Calculated properties

Task: estimate the PBE+D3 result for rock-salt potassium fluoride (001) (film thickness 10.8 Å).
Answer: E_vac − E_CBM 0.63 eV

Task: estimate the LDA result for Sn replacing Al in aluminum antimonide [I-4m2, No. 119] (-1.5% equibiaxial strain parallel to (001), Sn doping level 6.25%).
Answer: lattice constant a 4.269 angstrom, doped-site bond distance d_avg, averaged over the 4 nearest neighbours 2.825 angstrom and ΔV_atom/V_atom 1.101 %

Q: What does PBE give for Cd replacing In in InAl3O6 [R3, No. 146] (1 out of 4)?
A: The lattice constant a is 5.012 angstrom, the unit-cell edge length c is 13.48 angstrom, the doped-site bond distance d_avg, averaged over the 6 nearest neighbours is 2.267 angstrom and the ΔV_atom/V_atom is 0.394 %.

Q: What does PBEsol give for Ba3Sr [Fm-3m]?
A: The lattice constant a is 9.657 angstrom.

Task: estimate the PBE result for the (10-10) surface of VNbC2 [R-3m] (5.3 Å film).
Answer: ⟨dNN⟩ 1.973 angstrom, slab thickness between the outermost nuclei 4.247 angstrom and shortest nearest-neighbor distance 1.900 angstrom

Q: What does PBEsol give for InGa2Al2As5 [I-4m2, No. 119]?
A: The heat of formation is -0.32 eV/atom.

Task: estimate the r²SCAN result for ScZrGa2Ge2 (010) [Amm2, No. 38] (film thickness 3.9 Å) (remark: doubtful).
Answer: average DOS within approximately ±0.2 eV of the Fermi level 0.516 states/eV per atom

Q: What does LDA give for InGaSe2 [Pm, No. 6] (remark: doubtful: the gap is so narrow that the bands may be inverted)?
A: The electron effective mass is 0.06 m0.

Q: What does r²SCAN give for the (001) surface of AgReO4 [I41/a] (5.7 Å film)?
A: The ionisation energy is 7.32 eV.

Task: estimate the PBEsol result for Zr2Ti2NbN5 (010) [Immm, No. 71] (film thickness 4.4 Å).
Answer: ⟨dNN⟩ 2.132 angstrom, slab thickness between the outermost nuclei 2.525 angstrom and shortest nearest-neighbor distance 2.106 angstrom

Q: What does HSE06 give for SnSi2 [C2/m]?
A: The computed direct band gap is 1.256 eV.

Task: estimate the PBEsol result for a (110) film of NiFe (about 9 Å thick ({100} on the underlying cubic axes)).
Answer: magnetization M 1.68 μ_B/atom

Task: estimate the LDA result for a sheet of In5GaSe5S [Cm, No. 8] (1L nanosheet) (remark: doubtful).
Answer: E_vac − E_CBM 4.52 eV

Task: estimate the PBE result for N replacing O (site 2 of 5) in Mg2Zn3O5 [R3m, No. 160] (1 out of 15).
Answer: substitutional energy 4.84 eV

Task: estimate the optB88-vdW result for the (0001) surface of ScCd3 [P63/mmc] (4.9 Å film) (remark: doubtful: it includes the strain energy of another functional's geometry).
Answer: surface formation energy 1.06 J m-2

Q: What does MACE-MPA-0 (machine-learned potential) give for Zr2CN [P4/mmm, No. 123]?
A: The Debye temperature from elastic wave velocities is 723.6 K.

Task: estimate the PBE result for a neutral B vacancy in cristobalite-like boron phosphate (supercell size: 48 atoms).
Answer: cell spin magnetic moment 3 μ_B and highest spin magnetic moment among all atomic sites 0.415 μ_B

Q: What does PBE+D3 give for strontium hydride bromide (100) [P4/nmm, No. 129] (film thickness 10.5 Å) (remark: doubtful: it includes the strain energy of another functional's geometry)?
A: The surface formation energy is 0.61 J m-2.

Q: What does rev-vdW-DF2 give for a neutral Te self-interstitial in PtTe [R-3m, No. 166] (supercell size: 28 atoms)?
A: The average DOS within approximately ±0.4 eV of the Fermi level is 0.452 states/eV per atom.

Task: estimate the PBEsol result for a neutral Hg vacancy (site 1 of 3) in Cd3Hg3S2Se4 [P3m1, No. 156] (relative to the pure elements, supercell of 36 atoms).
Answer: ΔEf 2.53 eV

Q: What does r²SCAN give for a neutral Ge vacancy in Heusler Ni2ZnGe (relative to the pure elements, supercell of 32 atoms)?
A: The ΔEf is 1.42 eV.

Q: What does PBE give for a neutral I antisite on the Cl site in Li2ClI [R-3m, No. 166] (relative to the pure elements, supercell of 28 atoms)?
A: The ΔEf is 1.07 eV.

In the lab, NbN (P63/mmc) shows a = 2.968, c = 5.535 Å (δ', anti-NiAs type, nominal formula, NbNx). In the lab, NbN (phase not stated) shows a density of 8470 kg/m³.
Q: What does PBEsol give for delta′-niobium nitride [P63/mmc, No. 194]?
A: The lattice constant a is 2.957 angstrom, the unit-cell edge length c is 5.506 angstrom, the volumetric mass density is 8.515 g/cm³, the ⟨dNN⟩ is 2.193 angstrom and the shortest nearest-neighbor distance is 2.193 angstrom.

Task: estimate the PBEsol result for the (111) surface of CeB6 [Pm-3m] (4.7 Å film) (remark: doubtful).
Answer: average DOS within approximately ±0.2 eV of the Fermi level 0.831 states/eV per atom and spin polarization ratio near the Fermi energy 66.43 %